Calculated properties

La2Te2S (Pnma, orthorhombic)
functional: G0W0 with the Wannier-Mott model (from r2SCAN)
remark: with the binding by the Wannier-Mott model
calculated optical band gap (G0W0-BSE): 0.90 eV
G0W0-BSE energy of the first direct exciton: 0.90 eV

spinel ZnIn2O4 (Fd-3m)
functional: G0W0 with the Wannier-Mott model (from r2SCAN)
remark: with the binding by the Wannier-Mott model
calculated optical band gap (G0W0-BSE): 3.15 eV

ilmenite-type MgSnO3 (R-3, rhombohedral)
functional: G0W0 with the Bethe-Salpeter equation (from r2SCAN)
remark: estimated for the indirect exciton, with the direct one at 5.20 eV
calculated optical band gap (G0W0-BSE): 4.99 eV
measured: MgSnO3 (phase not stated): optical gap = 3.38 eV (film, direct allowed, spray-deposited from 1:1 Mg:Sn solution, annealed at 500 C, Tauc plot)

C9H11O2N3S (Cc, monoclinic)
functional: G0W0 with the Bethe-Salpeter equation (from r2SCAN)
calculated optical band gap (G0W0-BSE): 3.42 eV
G0W0-BSE energy of the first direct exciton: 3.42 eV
calculated exciton binding energy included in the optical gap: 1.02 eV
lowest singlet exciton binding energy based on G0W0 quasiparticle energies: 1.02 eV

Mg4ZnO5 (I4/m, tetragonal)
functional: G0W0 with the Bethe-Salpeter equation (from r2SCAN)
remark: estimated for the indirect exciton, with the direct one at 6.53 eV
calculated optical band gap (G0W0-BSE): 5.87 eV

K2Mo3O10 (C2/c)
functional: G0W0 with the Bethe-Salpeter equation (from r2SCAN)
calculated optical band gap (G0W0-BSE): 3.64 eV
G0W0-BSE energy of the first direct exciton: 3.65 eV
calculated exciton binding energy included in the optical gap: 2.10 eV

LiSnSe2 (Cm, monoclinic)
functional: G0W0 with the Wannier-Mott model (from r2SCAN)
remark: estimated for the indirect exciton, with the direct one at 2.50 eV, and with the binding by the Wannier-Mott model
calculated optical band gap (G0W0-BSE): 2.36 eV

Y2MoO6 (I-42m)
functional: G0W0 with the Bethe-Salpeter equation (from r2SCAN)
remark: estimated for the indirect exciton, with the direct one at 4.44 eV
calculated optical band gap (G0W0-BSE): 4.23 eV